First-principles data

Crystal  Symmetry  System  Method  Remark  Result
IrO2  P42/mnm  rutile structure, uniaxial tensile stress along [110]  r²SCAN  past the first instability in r2SCAN  dilatation at 15% applied strain in tension 10.7 %; dilatation at 16.3% applied strain in tension 11.8 %; dilatation at 17.5% applied strain in tension 12.9 %; dilatation at 18.8% applied strain in tension 14.0 %; dilatation at 20% applied strain in tension 15.2 %
Ru  P63/mmc  ordered alloy with indium at a site fraction x = 1/16 on the ruthenium sublattice, electrically neutral P-6m2 cell of Ru15In, tensile test along [0001], fully relaxed apart from the imposed strain  r²SCAN  run without spin, though a magnetic state lies lower at the highest stress  dilatation at 15% applied strain in tension 8.6 %; dilatation at 17.5% applied strain in tension 10.0 %
HfSi2  Cmcm  C49 structure, axes c < a < b, in shear on (010) along [001], other stresses relaxed  r²SCAN  -  change in volume when sheared to 1.4% strain 0.0 %; change in volume when sheared to 3.5% strain 0.2 %; change in volume when sheared to 7% strain 0.6 %; change in volume when sheared to 10.5% strain 1.4 %; change in volume when sheared to 14% strain 2.3 %; change in volume when sheared to 17.5% strain 3.3 %
NbP  I41md  NbAs structure, under uniaxial tensile stress along [001]  r²SCAN  -  dilatation at 15% applied strain in tension 7.3 %; dilatation at 17.5% applied strain in tension 8.5 %; dilatation at 20% applied strain in tension 9.8 %; dilatation at 22.5% applied strain in tension 11.1 %; dilatation at 25% applied strain in tension 12.5 %; dilatation at 27.5% applied strain in tension 13.9 %
CdS  F-43m  under uniaxial tension along [111], all other stress components relaxed  r²SCAN  -  dilatation at 15% applied strain in tension 7.2 %; dilatation at 16.7% applied strain in tension 8.7 %; dilatation at 17.5% applied strain in tension 9.7 %; dilatation at 18.1% applied strain in tension 10.5 %; dilatation at 18.8% applied strain in tension 11.4 %; dilatation at 20% applied strain in tension 13.9 %
NiSi2  Fm-3m  fluorite structure, uniaxial tension along [111], all other stress components relaxed  r²SCAN  -  dilatation at 15% applied strain in tension 7.0 %; dilatation at 17.5% applied strain in tension 8.3 %; dilatation at 20% applied strain in tension 9.6 %; dilatation at 22.5% applied strain in tension 10.9 %; dilatation at 25% applied strain in tension 12.2 %
W  Im-3m  ordered alloy with yttrium at a site fraction x = 1/16 on the tungsten sublattice, neutral W15Y supercell, space group Pm-3m, uniaxial tension along [100], transverse stresses relaxed  r²SCAN  -  dilatation at 1% applied strain in tension 0.4 %; dilatation at 2.5% applied strain in tension 1.1 %; dilatation at 5% applied strain in tension 2.2 %; dilatation at 7.5% applied strain in tension 3.2 %; dilatation at 10% applied strain in tension 4.1 %; dilatation at 12.5% applied strain in tension 4.8 %
HfO2  Pca21  polar orthorhombic structure, axes b < c < a, in shear on (001) along [100], other stresses relaxed  r²SCAN  past the peak, where the crystal may have given way  change in volume when sheared to 7.9% strain 1.4 %